Simulation summary

Calculations on a MgScZrIr(1 1 0) slab (F-43m, No. 216) (d_slab = 9.4 Å) with r²SCAN+D3(BJ)-ATM yield a γ_surf of 1.47 J m-2.